Simulation summary

Within DFT-r2SCAN, AgVO3 in Fd-3m is found to have a compression modulus of 164 GPa. ZnPbPAs in P3m1 was studied in MACE-MPA-0 (machine-learned potential), where its compression modulus equals 29 GPa.